{"compound": "amorphous SiO2 with 1.4 free OH per nm²", "system": "reaction Si(acac)* + Hacac(g) → Si(acac)2* + H* (on O) at a top Si atom (originally bonded to 4 O), 1.45 nm² cell", "method": "RPBE//r²SCAN+rVV10", "remark": "not checked against measurements; a state may be metastable; another Si also takes a fifth neighbour, which the equation doesn't show; crowded by its periodic images; one patch of a glass that a learned potential made; the site is in a strained three-membered ring; the surface is metastable, as it has a lower form", "reaction energy of ligand uptake [eV]": 0.39}
{"compound": "SnF4(001)", "system": "reaction Sn(SCH3)3* + F* + CH3SH(g) → Sn(SCH3)4* + HF(g) at a top Sn atom (originally bonded to 6 F), 1.65 nm² cell", "method": "HSE06-D3(BJ)//r²SCAN+rVV10", "remark": "not checked against measurements; a state may be metastable", "reaction energy of ligand uptake [eV]": -0.23}
{"compound": "InF3 (01-12)", "system": "reaction In(NMe3)* + NMe3(g) → In(NMe3)2* at a top In atom (originally bonded to 6 F), surface unit cell of 1.17 nm²", "method": "r²SCAN+rVV10", "remark": "not checked against measurements; a state may be metastable", "reaction energy of ligand uptake [eV]": 0.20}
{"compound": "amorphous ZrF4", "system": "reaction Zr* + TMEDA(g) → Zr(TMEDA)* (TMEDA = tetramethylethylenediamine) at a top Zr atom (originally bonded to 6 F), 1.39 nm² cell", "method": "RPBE//r²SCAN+rVV10", "remark": "not checked against measurements; one site of one small amorphous model", "reaction energy of ligand uptake [eV]": 0.02}
{"compound": "amorphous HfOF2", "system": "reaction HfBr3* + F* + HBr(g) → HfBr4* + HF(g) at a top Hf atom (originally bonded to 6 F), 1.39 nm² cell", "method": "RPBE//r²SCAN+rVV10", "remark": "not checked against measurements; a state may be metastable; one site of one small amorphous model", "reaction energy of ligand uptake [eV]": 1.12}
{"compound": "YF3(010) with one added YF3 unit", "system": "reaction Y* + F* + Sn(acac)2(g) → Y(acac)* + SnF(acac)(g) at the added Y atom (originally bonded to 6 F), 1.66 nm² cell", "method": "r²SCAN+rVV10", "remark": "not checked against measurements", "reaction energy of ligand uptake [eV]": -0.70}
{"compound": "fluorinated monoclinic ZrO2(-111), with 18.0 F per nm²", "system": "reaction Zr* + F* + Si(CH3)3(OCH3)(g) → Zr(OCH3)* + SiF(CH3)3(g) at a top Zr atom (originally bonded to 6 F; already out on the surface, 6.4 Å from its lattice site), in a rebuilt form of the surface, 1.33 nm² cell", "method": "RPBE//r²SCAN+rVV10", "remark": "not checked against measurements; includes a rearrangement of the surface; the surface has many rebuilt forms, and lower ones may exist; the surface is metastable, as it has a lower form", "reaction energy of ligand uptake [eV]": 1.89}
{"compound": "β-phase ZrF4(100) with a single added ZrF4 unit", "system": "reaction ZrH* + F* + SiH4(g) → ZrH2* + SiH3F(g) at the added Zr atom (originally bonded to 6 F), surface unit cell of 1.54 nm²", "method": "rev-vdW-DF2//r²SCAN+rVV10", "remark": "not checked against measurements", "reaction energy of ligand uptake [eV]": 0.75}
{"compound": "SrF2 (111)", "system": "reaction SrBr* + F* + SiBr4(g) → SrBr2* + SiFBr3(g) at a top Sr atom (originally bonded to 7 F), surface unit cell of 1.29 nm²", "method": "HSE06-D3(BJ)//r²SCAN+rVV10", "remark": "not checked against measurements; a state may be metastable", "reaction energy of ligand uptake [eV]": -0.77}
{"compound": "CoF2 (110)", "system": "reaction Co* + F* + Hacac(g) → Co(acac)* + HF(g) at a top Co atom (originally bonded to 5 F), surface unit cell of 1.25 nm²", "method": "rev-vdW-DF2//r²SCAN+rVV10", "remark": "not checked against measurements; its electronic state is in doubt", "reaction energy of ligand uptake [eV]": -0.63}
{"compound": "NiF2(110)", "system": "reaction Ni* + F* + Ga(NMe2)3(g) → Ni(NMe2)* + GaF(NMe2)2(g) at a top Ni atom (originally bonded to 5 F), 1.20 nm² cell", "method": "r²SCAN+rVV10", "remark": "not checked against measurements", "reaction energy of ligand uptake [eV]": 0.56}
{"compound": "fluorinated α-Al2O3(0001) with 10.2×10¹⁴ F/cm²", "system": "reaction Al* + F* + Al(CH3)3(g) → Al(CH3)* + AlF(CH3)2(g) at a top Al atom (originally bonded to 3 F and 3 O), rebuilt surface geometry, in-plane cell area 1.37 nm²", "method": "rev-vdW-DF2//r²SCAN+rVV10", "remark": "not checked against measurements; a state may be metastable; the surface has many rebuilt forms, and lower ones may exist", "reaction energy of ligand uptake [eV]": -0.26}
{"compound": "GaF3(01-12) + 1 GaF3 unit", "system": "reaction Ga(NMe2)* + F* + Ga(NMe2)3(g) → Ga(NMe2)2* + GaF(NMe2)2(g) at the added Ga atom (originally bonded to 6 F), surface unit cell of 2.01 nm²", "method": "RPBE//r²SCAN+rVV10", "remark": "not checked against measurements; a state may be metastable", "reaction energy of ligand uptake [eV]": -0.56}
{"compound": "fluorinated anatase TiO2(101) at 10.3 F/nm²", "system": "reaction Ti(Me2amd)* + F* + H(Me2amd)(g) → Ti(Me2amd)2* + HF(g) (Me2amd = N,N'-dimethylacetamidinate) at a top Ti atom (originally bonded to 4 O and 2 F), surface unit cell of 1.16 nm²", "method": "r²SCAN+rVV10", "remark": "not checked against measurements; a state may be metastable", "reaction energy of ligand uptake [eV]": 0.56}
{"compound": "α-AlF3(01-12) decorated with a single added AlF3 unit", "system": "reaction Al* + CH3CN(g) → Al(CH3CN)* at the added Al atom (originally bonded to 5 F), surface unit cell of 1.92 nm²", "method": "r²SCAN+rVV10", "remark": "not checked against measurements; a state may be metastable", "reaction energy of ligand uptake [eV]": -0.81}
{"compound": "fluorinated (111) surface of cubic bixbyite In2O3, 3.4 F atoms/nm²", "system": "reaction In(OH)* + F* + H2O(g) → In(OH)2* + HF(g) at a top In atom (originally bonded to 3 O and 3 F), surface unit cell of 1.78 nm²", "method": "r²SCAN+rVV10", "remark": "not checked against measurements", "reaction energy of ligand uptake [eV]": 0.21}
{"compound": "ZnF2 (101)", "system": "reaction Zn* + F* + CH4(g) → Zn(CH3)* + HF(g) at a top Zn atom (originally bonded to 5 F), surface unit cell of 1.32 nm²", "method": "ωB97M-V//r²SCAN+rVV10", "remark": "not checked against measurements", "reaction energy of ligand uptake [eV]": 2.03}
{"compound": "clean MgO(100) surface", "system": "reaction MgCl2* + N2H4(g) → MgCl2(N2H4)* at a top Mg atom (originally bonded to 5 O), surface unit cell of 1.41 nm²", "method": "r²SCAN+rVV10", "remark": "not checked against measurements; a state may be metastable", "reaction energy of ligand uptake [eV]": -1.16}
{"compound": "fluorinated β-Ga2O3(010) with 11.6 F/nm²", "system": "reaction Ga(THF)* + THF(g) → Ga(THF)2* at a top Ga atom (originally bonded to 3 F and 2 O), surface unit cell of 1.37 nm²", "method": "HSE06-D3(BJ)//r²SCAN+rVV10", "remark": "not checked against measurements; a state may be metastable; the surface is metastable, as it has a lower form", "reaction energy of ligand uptake [eV]": -0.20}
{"compound": "MgF2(110)", "system": "reaction Mg(OCH3)* + F* + CH3OH(g) → Mg(OCH3)2* + HF(g) at a top Mg atom (originally bonded to 5 F), 1.58 nm² cell", "method": "RPBE//r²SCAN+rVV10", "remark": "not checked against measurements; a state may be metastable", "reaction energy of ligand uptake [eV]": 1.04}
{"compound": "CuCl (110)", "system": "reaction Cu* + Cl* + Hhfac(g) → Cu(hfac)* + HCl(g) at a top Cu atom (originally bonded to 3 Cl), surface unit cell of 1.60 nm²", "method": "rev-vdW-DF2//r²SCAN+rVV10", "remark": "not checked against measurements; the whole slab distorted, so it may not be the real surface", "reaction energy of ligand uptake [eV]": 0.60}
{"compound": "BaF2 (111)", "system": "reaction Ba* + NH3(g) → Ba(NH3)* at a top Ba atom (originally bonded to 7 F), surface unit cell of 1.48 nm²", "method": "ωB97M-V//r²SCAN+rVV10", "remark": "not checked against measurements", "reaction energy of ligand uptake [eV]": -0.46}
{"compound": "β-PbF2(111)", "system": "reaction Pb* + pyridine(g) → Pb(py)* (py = pyridine) at a top Pb atom (originally bonded to 7 F), 1.35 nm² cell", "method": "r²SCAN+rVV10", "remark": "not checked against measurements", "reaction energy of ligand uptake [eV]": -0.64}
{"compound": "LaCl3(10-10)", "system": "reaction La(CH3COO)* + Cl* + CH3COOH(g) → La(CH3COO)2* + HCl(g) at a top La atom (originally bonded to 8 Cl), 1.96 nm² cell", "method": "ωB97M-V//r²SCAN+rVV10", "remark": "not checked against measurements", "reaction energy of ligand uptake [eV]": -0.21}
{"compound": "MnCl2 (10-14)", "system": "reaction Mn(NH2)* + Cl* + NH3(g) → Mn(NH2)2* + HCl(g) at a top Mn atom (originally bonded to 5 Cl), surface unit cell of 1.58 nm²", "method": "RPBE//r²SCAN+rVV10", "remark": "not checked against measurements", "reaction energy of ligand uptake [eV]": 0.96}